Compound; Space group; Case; Theory; Remark; Result
VMoN2; #25; -; PBEsol+DMFT; -; "largest lasting moment of a d shell in the paramagnet 0.135 μB; largest instantaneous moment of a d shell 1.689 μB; mass enhancement of the quasiparticles 1.185"
SnCo3Ge2; #191; -; PBEsol+DMFT; -; "largest lasting moment of a d shell in the paramagnet 0.060 μB; largest instantaneous moment of a d shell 1.364 μB; mass enhancement of the quasiparticles 1.268"
6H-BaFeO3; -; neutral missing Ba atom (v(Ba)) (site 1 of 2), supercell of 30 atoms; PBEsol+DMFT; -; "largest lasting moment of a d shell in the paramagnet 4.498 μB; largest instantaneous moment of a d shell 4.551 μB"
Ta2VO6; #136; Sc incorporated on the vanadium sublattice (Sc(V)), sublattice concentration 1/4; PBEsol+DMFT; not the ground state; "largest lasting moment of a d shell in the paramagnet 2.895 μB; largest instantaneous moment of a d shell 2.997 μB"
Mg5MnS6; #12; -; PBEsol+DMFT; -; "largest lasting moment of a d shell in the paramagnet 4.796 μB; largest instantaneous moment of a d shell 4.817 μB"
Nb2B3; C2/c; -; PBEsol+DMFT; -; "largest lasting moment of a d shell in the paramagnet 0.049 μB; largest instantaneous moment of a d shell 1.684 μB"
Ti3O4; #139; -; PBEsol+DMFT; -; "largest lasting moment of a d shell in the paramagnet 0.120 μB; largest instantaneous moment of a d shell 1.417 μB"
(010) Ni5As2 surface; #72; 11.2 Å slab; PBEsol+DMFT; -; "largest lasting moment of a d shell in the paramagnet 0.260 μB; largest instantaneous moment of a d shell 1.002 μB; mass enhancement of the quasiparticles 1.563"
Fe5CoPd2Pt2; Pmm2; -; PBEsol+DMFT; -; "largest lasting moment of a d shell in the paramagnet 2.735 μB; largest instantaneous moment of a d shell 2.902 μB"
hexagonal Co3N; -; -; PBEsol+DMFT; -; "largest lasting moment of a d shell in the paramagnet 0.515 μB; largest instantaneous moment of a d shell 1.554 μB"
V2TiO5; Cmcm; (001) surface, 4.9 Å film; PBEsol+DMFT; -; "largest lasting moment of a d shell in the paramagnet 1.941 μB; largest instantaneous moment of a d shell 2.178 μB"
(11-20) MnSb2O6 surface; #162; 7.8 Å slab; PBEsol+DMFT; -; "largest lasting moment of a d shell in the paramagnet 4.860 μB; largest instantaneous moment of a d shell 4.874 μB"